WC (P-6m2), WC structure, uniaxial tensile stress along [0001] superimposed on a constant 4 GPa hydrostatic pressure, stress and strain measured from the pressurized state by r²SCAN (remark: past the first instability in r2SCAN) => length of the most stretched W–C bond at 15% tensile strain 2.309 Å, length of the most stretched W–C bond at 17.5% tensile strain 2.330 Å, length of the most stretched W–C bond at 20% tensile strain 2.352 Å, length of the most stretched W–C bond at 22.5% tensile strain 2.373 Å, length of the most stretched W–C bond at 25% tensile strain 2.393 Å, length of the most stretched W–C bond at 27.5% tensile strain 2.415 Å